First-principles data

With DFT-PBEsol, we obtain for a (111) slab of L12 TaCo₃ (t_film = 4.1 Å) a work function of 4.85 eV. Calculations on a neutral vacancy on the Al sublattice in In₂GaAlN₄ in Pm, monoclinic (32 atoms per supercell) with DFT-PBE yield a net spin magnetisation per cell of 3 μ_B and a largest on-site spin moment of 0.478 μ_B. Calculations on the (100) surface of Ga3AsSb2 in I-4m2 (10.6 Å film) with SCAN yield a calculated bandgap energy of 0.49 eV. With PBEsol+D3(BJ), we obtain for Sb substituting for S in Cu2STe in P4mm (25% Sb) a D(E) averaged from about 0.4 eV below to about 0.4 eV above E_F of 0.476 states/eV per atom. With PBE0, we obtain for N incorporated on the S sublattice (3-fold site) in Sr₂MgB₂S₆ in C2/m, monoclinic (site fraction 1/18) (remark: doubtful) a calculated largest energy gap near the Fermi level of 2.625 eV. With PBE+D3, we obtain for N incorporated on the S sublattice in CdZnSSe in P3m1, trigonal ((0001) biaxial strain ε_∥ = -1% (ordered-cell indexing), 1 of 9 sublattice sites) (remark: doubtful: it includes the strain energy of another functional's geometry) a ΔE_sub of 3.47 eV. Calculations on Sc3Ga2N5 in C2/m with DFT-PBE yield an average nearest-neighbor distance around Ga (CN = 6) of 2.195 angstrom. Calculations on a 2D form of InS in R3m, rhombohedral (1-layer slab) with revPBE+D3(BJ) yield an EA of 4.57 eV. Calculations on Sb substituting for Mo (site 2 of 2) in TiMo3N4 in P-6m2 (1 in 12) with DFT-r2SCAN yield a ΔE_sub of 4.95 eV. With PET-OMat-S (machine-learned potential), we obtain for Co₂PtNi₉ in P3̄m1, trigonal a V/N of 11.3 A^3/atom. With DFT-PBE, we obtain for TiNbC₂ in R3̄m, rhombohedral a D(E) averaged from about 0.2 eV below to about 0.2 eV above E_F of 0.319 states/eV per atom and a mean Fermi speed of 6.087 10⁵ m/s. Calculations on Ga4P3N in P-43m with DFT-r2SCAN yield an alloy formation enthalpy from the F4̄3m parent compounds GaN and GaP of 168.7 meV per atom.